DFT results

When Tl4BrCl3 (space group Pmmm) is calculated with r2SCAN shifted to the HSE06 gap + SOC, the n(0) is 2.36, the high-frequency dielectric constant is 5.58, the 589 nm refractive index is 2.54, the double refraction at long wavelengths is 0.002, the birefringence at a wavelength of 589 nm is 0.009 and the E<sub>onset</sub> (direct absorption, α = 1/μm) is 2.43 eV.